Calculated properties

DFT-r2SCAN run on ZB indium(III) phosphide, complex of an O dopant on a P site and a P-on-In antisite defect (O_P–P_In), charge +3 (remark: such values missed their lab check, which had only other elements; one k-point can split like atoms by about 0.3 eV) finished: ΔE_B(P 2p) w.r.t. perfect bulk (initial-state approx., 1 atom, 1.4 Å from defect center) = 3.64 eV, initial-state contribution to the P 2p XPS binding-energy shift from the pristine crystal, averaged over 3 atoms 3.0 Å from the defect centre = 1.30 eV, initial-state contribution to the In 3d XPS binding-energy shift from the pristine crystal, averaged over 3 atoms 3.5 Å from the defect centre = 1.29 eV, initial-state contribution to the In 3d XPS binding-energy shift from the pristine crystal, averaged over 6 atoms 4.3 Å from the defect centre = 0.81 eV, initial-state contribution to the In 3d XPS binding-energy shift from the pristine crystal, averaged over 2 atoms 5.3 Å from the defect centre = 0.64 eV